DFT results

LAK with a full core hole on r2SCAN geometries predicts that an O atom (neighbours Ga at 1.90 Å (which has 6 O), In at 2.11 Å (5 O), In at 2.18 Å (6 O)) in amorphous In-Ga oxide (In:Ga = 3:1) (defect-free, quenched sample 7, 1 eV broadening, energy scale calibrated to ZnO's measured peak) (remark: such values missed their lab check; a learned potential made the glass) has an O K-edge absorption onset at a cross section of 0.25 Mb of 531.54 eV, an O K-edge XAS centroid (528–548 eV) of 538.33 eV, an oxygen K-edge absorption peak energy (1st of 3 peaks) of 533.7 eV, an O K-edge XAS peak position (peak 2 of 3) of 538.0 eV and an energy of the 3rd of 3 absorption maxima at the oxygen K edge of 540.7 eV.